{"formula": "Li2ThPd5", "sg": "I4/mmm", "xc": "r²SCAN", "volume per atom [A^3/atom]": 15.8}
{"formula": "Y3Pd2Zn9", "sg": "Immm", "case": "(001) surface", "xc": "r²SCAN", "surface energy per unit area [J m-2]": 1.27}